Simulation summary

- HfZrSe4 (space group C2/m), sheet, 2 layers: PBE+D3(BJ) energy of cleavage 0.46 J m⁻²
- Ga2NP(11-20) surface (space group P3m1), 7.0 Å thick film: DFT (PBEsol) calculated bandgap 1.09 eV
- PPd3 (space group Pnma): SevenNet-0 (machine-learned potential) formation energy from the elements -0.47 eV per atom
- Ag3Ni3Sn2 (space group P-4m2): SevenNet-l3i5 (machine-learned potential) (remark: doubtful: it relaxed to a cell whose proportions differ from the given one's by over 8%) elastic stiffness constant C44 31.23 GPa, ν_VRH 0.406